Task: estimate the LAK with a full core hole on r²SCAN geometries result for an O atom (neighbours Zn at 1.98 Å (which has 4 O), In at 2.10 Å (4 O), Zn at 2.11 Å (4 O), In at 2.17 Å (5 O); 2.49 Å from the defect) at an O vacancy (charge +2; the missing O was bonded to 1 In, 1 Ga and 1 Zn; nearest metals Ga at 2.1 Å, In at 2.5 Å, Zn at 2.5 Å, In at 3.3 Å and Ga at 3.4 Å) in low-density amorphous InGaZnO₄ (4.75 g/cm³) (1 eV broadening, energy scale calibrated to ZnO's measured peak) (remark: not checked against measurements; a learned potential made the glass).
Answer: O K-edge absorption cross section at the 1st of 3 peaks 1.07 Mb, X-ray absorption cross-section σ at the 2nd of 3 O K-edge peaks 0.65 Mb and σ_abs at the 3rd of 3 O K-edge peaks 0.45 Mb

Task: estimate the LAK with a full core hole on r²SCAN geometries result for an O atom (neighbours Ga at 1.84 Å (which has 4 O), Zn at 2.04 Å (5 O), Ga at 2.18 Å (5 O), In at 2.27 Å (6 O)) in non-crystalline In–Ga–Zn oxide with [In]:[Ga]:[Zn] = 1:4:1 (defect-free, quenched sample 5, 1 eV broadening, energy scale calibrated to ZnO's measured peak) (remark: not checked against measurements; a learned potential made the glass).
Answer: O K-edge absorption cross section at the 1st of 2 peaks 1.04 Mb and X-ray absorption cross-section σ at the 2nd of 2 O K-edge peaks 0.98 Mb

Task: estimate the r²SCAN with a full core hole result for an O atom (neighbours Zn at 1.94 Å (which has 4 O), Zn at 1.95 Å (4 O), Zn at 2.09 Å (5 O), In at 2.15 Å (5 O)) in amorphous In-Zn oxide (In:Zn = 1:5) (defect-free, quenched sample 4, 1 eV broadening, energy scale calibrated to ZnO's measured peak) (remark: not checked against measurements; a learned potential made the glass).
Answer: O K-edge absorption cross section at the 1st of 2 peaks 0.81 Mb and X-ray absorption cross-section σ at the 2nd of 2 O K-edge peaks 0.90 Mb

Q: What does LAK with a full core hole on r²SCAN geometries give for an O atom (neighbours Ga at 1.87 Å (which has 4 O), Ga at 1.88 Å (4 O), Ga at 1.92 Å (4 O); 2.9 Å from the defect) at an O vacancy (charge 0; the missing O was bonded to 1 In and 2 Ga; nearest metals Ga at 1.6 Å, In at 1.7 Å, Ga at 2.8 Å, Ga at 3.2 Å and Ga at 3.6 Å) in non-crystalline In–Ga–Zn oxide with [In]:[Ga]:[Zn] = 2:3:1 (1 eV broadening, energy scale calibrated to ZnO's measured peak) (remark: not checked against measurements; a learned potential made the glass; includes a lasting rearrangement of the glass)?
A: The O K-edge absorption cross section at the 1st of 2 peaks is 1.44 Mb and the X-ray absorption cross-section σ at the 2nd of 2 O K-edge peaks is 1.02 Mb.